We ran r2SCAN+rVV10 on Pu2NpRb3Se6 [C2/m] and found that its minimum Pu–Se interatomic distance is 2.94 angstrom, its minimum Np–Se interatomic distance is 2.95 angstrom and its minimum Rb–Se interatomic distance is 3.42 angstrom. When CsRbSb2Se4 [C2] is calculated with r2SCAN+rVV10, the electron occupation of the 5p subshell per cesium atom is 6.0, the normalized first moment of the occupied Cs 5p projected density of states about the VBM is -7.82 eV, the electron occupation of the 4p subshell per rubidium atom is 6.0, the normalized first moment of the occupied Rb 4p projected density of states about the VBM is -10.66 eV, the electron occupation of the 5s subshell per antimony atom is 1.8 and the normalized first moment of the occupied Sb 5s projected density of states about the VBM is -8.31 eV. When Cu2DyGdO2S2 [P4mm] is calculated with DFT (r2SCAN), the cell volume per atom is 15.2 Å³/atom. We ran DFT (r2SCAN) on InZr2Mg [I4/mmm] and found that its imaginary dielectric function ε2 (interband only) at 3 eV is 16 and its imaginary dielectric function ε2 (interband only) at 5 eV is 8.5. We ran DFT (r2SCAN) on PuBeBaN3 [P21/m] and found that its cell volume per atom is 15.4 Å³/atom. We ran hybrid DFT (HSE06) on VCrNaSe4 [Pm] and found that its calculated bandgap is 0.57 eV. When Al5Ga2Sc4 [P2/m] is calculated with DFT (r2SCAN), the real part of the relative permittivity at 633 nm is 2.7 and the ε″(633 nm) is 20. We ran r2SCAN+rVV10 on PtGeSeS2 [C2/m] and found that its effective mass of electrons is 0.43 m0. When RhLaTe [F-43m] is calculated with r2SCAN+rVV10 shifted to the HSE06 gap, the direct optical absorption coefficient α at λ = 589 nm is 26 per μm and the ideal solar conversion efficiency of a 0.5 micron thick PV cell without phonon-assisted absorption is 24.6 %. We ran DFT (r2SCAN) on SrZnOS [Cmcm] and found that its a-axis electron effective mass is 0.24 m0, its b-axis electron effective mass is 0.43 m0 and its electron m* (∥ c) is 0.60 m0. We ran r2SCAN+SOC on Ca5BaAs4 [C2/m] and found that its Eg (r2SCAN+SOC) is 1.06 eV. We ran DFT (r2SCAN) on MoNbAgO6 [P-31c] and found that its abs(CQ) for O is 1.65 MHz and its maximum oxygen nuclear quadrupole resonance (NQR) frequency is 0.479 MHz.